r²SCAN gives YScFe4 (F-43m) a net magnetic moment μ of 1.10 μ_B/atom.
PET-MAD-S 1.6 (machine-learned potential) predicts that Na3SI (Pm-3m) has a V/N of 29.5 A^3/atom.
GFN1-xTB (tight binding) predicts that fluorite-type cobalt disilicide (+1.6% biaxial strain in the (001) plane, other dimensions held) has a strain-induced change in total energy of 7.762 meV per atom and a ⟨σ∥⟩ (tension positive) of 5.295 GPa.
PBEsol gives In3PAsBi (Imm2) a V/N of 30.2 A^3/atom.
PET-OMat-S (machine-learned potential) gives PtCu6 intermetallic (R-3m) (-2% biaxial strain in the (0001) plane) a V/N of 12.3 A^3/atom.
PBEsol predicts that InAl2As2Sb (Imm2) (+1.6% uniaxial strain along [010]) has a V/N of 26.5 A^3/atom.
HSE06@PBE gives K2BiAsSnS6 (P3) a calculated minimum direct band gap of 2.244 eV.
r²SCAN predicts that Sc4Se3S (Pm-3m) has a V/N of 19.7 A^3/atom.
PBE predicts that PbCaZrTiO6 (F-43m) has a lattice parameter along the a axis of 8.087 Å, a mass density of 6.057 g/cc and an average nearest-neighbor distance ⟨dNN⟩ of 2.154 Å.
PET-MAD-S 1.6 (machine-learned potential) gives LaRu3Si2 (P6/mmm) (+4.5% biaxial strain in the (0001) plane, other dimensions held) a strain-induced change in total energy of 64.25 meV per atom and a ⟨σ∥⟩ (tension positive) of 12.34 GPa.
r²SCAN gives tungsten molybdenum nitride (WMoN2) (Pmm2) (-1.5% uniaxial strain along [001]) a density of electronic states g(E) within roughly 0.2 eV on either side of the Fermi level of 0.512 states/eV per atom and a mean Fermi velocity ⟨vF⟩ of 5.608 10⁵ m/s.
MACE-MPA-0 (machine-learned potential) gives GeSi3O8 (Immm) (remark: without LO-TO splitting) a maximum zone-center phonon frequency (no LO-TO splitting) of 896 cm-1.